crystal & symmetry & system & theory & remark & highest zone-center phonon [cm⁻¹] \\
\hline
ZrTi$_{2}$O$_{6}$ & Cm, #8 & at p = 5 GPa & DFT-r2SCAN & without LO-TO splitting & 826 \\